{"compound": "monoclinic In2AlAs3 (indium aluminum arsenide)", "space_group": "P21", "system": "Pb_Al center, 1 in 4", "method": "r2SCAN", "computed gap between the highest occupied and lowest unoccupied levels [eV]": 0.000}